Computed values

aqueous cleavage of the Al-O bond of [AlF2(H2O)3-OH2]⁺ by water, H₂O/H₂O exchange in pure water, 3 explicit waters in addition to the reactants | r2SCAN-D4/SMD//B3LYP-D4 (remark: this method missed its lab check; ωB97M-V's barriers on metals are below measured ones) | activation free energy at 25 °C (largest rise from the reactants or any earlier minimum) 33.7 kJ mol⁻¹ | decadic logarithm of the Eyring–Polanyi rate per bond in s⁻¹ at 25 °C in neat water 6.9
aqueous cleavage of the Sb-O bond of Sb(OH)2-OSb(OH)2 (a cluster model of the native oxide of a III-V compound of Sb) by HF, 3 added explicit waters, c(etchant) = 1 mol/L, associative path instead of the lowest path located | ωB97M-V/SMD//B3LYP-D4 (remark: this method missed its lab check; rough, as a constrained structure stands in for a saddle) | activation free energy at 25 °C (largest rise from the reactants or any earlier minimum) 50.7 kJ mol⁻¹
HF2⁻-induced Si–O bond scission in Si(CH3)2(OH)–OH (low-k OSG cluster model) in aqueous solution, 3 added explicit waters, c(etchant) = 1 mol/L, along the associative path | LC-ωPBE-D3(BJ)/SMD//B3LYP-D4 (remark: this method missed its lab check) | activation free energy at 25 °C (largest rise from the reactants or any earlier minimum) 69.1 kJ mol⁻¹ | log10 of the reaction rate per bond in 1/s from the Eyring equation at 25 °C with 1 M etchant 0.7
hydrolytic cleavage of the silicon–carbon bond of the low-k organosilicate model compound SiF3-CH3 by H3O⁺ in aqueous acid, no further explicit waters, etchant at 1 mol/L, direct path with no adduct | LC-ωPBE-D3(BJ)/SMD//B3LYP-D4 (remark: this method missed its lab check; with so few waters the separated reactants lie too high, so the etchant seems too reactive) | activation free energy at 25 °C (largest rise from the reactants or any earlier minimum) 187.5 kJ mol⁻¹ | log10 of the reaction rate per bond in 1/s from the Eyring equation at 25 °C with 1 M etchant -20.0
breaking of the silicon–silicon bond in Si(SiH3)2(OH)-SiH3 (a molecular model of silicon) by the F⁻ anion with the NH4⁺ cation in water, direct reaction with 1 molar preassociated etchant, no adduct formed, 3 added explicit waters, not the lowest path identified | r2SCAN-D4/SMD//B3LYP-D4 (remark: this method missed its lab check; rough, as a constrained structure stands in for a saddle) | activation free energy at 25 °C (largest rise from the reactants or any earlier minimum) 84.4 kJ mol⁻¹
Si-H oxidation in SiH(GeH3)F-H (SiGe model cluster) by CH3COOOH(aq), 3 extra explicit H2O, [etchant] = 1 M, multistep oxidation pathway | ωB97M-V/SMD//B3LYP-D4 (remark: this method missed its lab check) | activation free energy at 25 °C (largest rise from the reactants or any earlier minimum) 90.4 kJ mol⁻¹ | log10 of the reaction rate per bond in 1/s from the Eyring equation at 25 °C with 1 M etchant -3.0 | log k_2 (Eyring, per bond, k_2 in M⁻¹ s⁻¹, 25 °C, infinite dilution) -3.0
B-O bond cleavage in [BF(OH)2-OH]⁻ by HF in aqueous solution, dissociative route in 1 M etchant with 3 extra explicit solvent waters | ωB97M-V/C-PCM//B3LYP-D4 (remark: this method missed its lab check) | activation free energy at 25 °C (largest rise from the reactants or any earlier minimum) 31.7 kJ mol⁻¹ | log10 of the reaction rate per bond in 1/s from the Eyring equation at 25 °C with 1 M etchant 7.2
the aqueous cleavage of the Zr-N bond of Zr(OH)3-NHZr(OH)3 (a cluster model of the oxidised surface of a nitride of Zr) by H3PO4, 3 further explicit waters, etchant at 1 mol/L, a path on which the metal first binds the new group | ωB97M-V/C-PCM//B3LYP-D4 (remark: this method missed its lab check; rough, as its top isn't a saddle; the metal has fewer neighbors than in many solids, so may react far more easily than its film; the metal may hold too few waters; ωB97M-V's barriers on metals are below measured ones; forms with a further bridge, which can be much lower, were left out) | activation free energy at 25 °C (largest rise from the reactants or any earlier minimum) 80.6 kJ mol⁻¹ | log10 of the reaction rate per bond in 1/s from the Eyring equation at 25 °C with 1 M etchant -1.3
aqueous cleavage of the Si-O bond of Si(OSiH3)2(CH3)-OSiH3 (a cluster model of a low-k organosilicate) by HF with acetic acid, microsolvated by 3 additional H2O, c(preassociated etchant) = 1 mol/L, associative path | ωB97M-V/SMD//B3LYP-D4 (remark: this method missed its lab check) | activation free energy at 25 °C (largest rise from the reactants or any earlier minimum) 71.5 kJ mol⁻¹ | log10 of the Eyring rate constant per bond (s⁻¹) at 25 °C and 1 M preassociated etchant 0.3
HF-induced scission of the Si–O linkage of Si(OH)F2-OH in the aqueous phase, 3 added explicit waters, c(etchant) = 1 mol/L, along the associative path | ωB97M-V/SMD//B3LYP-D4 (remark: this method missed its lab check) | activation free energy at 25 °C (largest rise from the reactants or any earlier minimum) 31.8 kJ mol⁻¹ | log10 of the reaction rate per bond in 1/s from the Eyring equation at 25 °C with 1 M etchant 7.2 | log k_2 (Eyring, per bond, k_2 in M⁻¹ s⁻¹, 25 °C, infinite dilution) 7.2
Ge-Si bond oxidation in an aqueous medium with H2O2 as the oxidizing agent (SiGe represented by a Ge(GeH3)(SiH3)(OH)-SiH3 cluster), 3 extra explicit H2O, [etchant] = 1 M, multistep oxidation pathway | r2SCAN-D4/SMD//B3LYP-D4 (remark: this method missed its lab check; ωB97M-V's barriers for Ge and SiGe are far above those from measured etch rates) | activation free energy at 25 °C (largest rise from the reactants or any earlier minimum) 67.3 kJ mol⁻¹ | log10 of the reaction rate per bond in 1/s from the Eyring equation at 25 °C with 1 M etchant 1.0
acid hydrolysis of the Si–N bond in the silicon nitride cluster model Si(NH2)2F-NHSiH3 by H3O⁺ in aqueous solution, 4 added explicit waters, c(etchant) = 1 mol/L, associative path instead of the lowest path located | ωB97M-V/C-PCM//B3LYP-D4 (remark: this method missed its lab check; a structure keeps a stray imaginary mode; ωB97M-V's Si-N barriers are far below those from measured etch rates) | activation free energy at 25 °C (largest rise from the reactants or any earlier minimum) 43.6 kJ mol⁻¹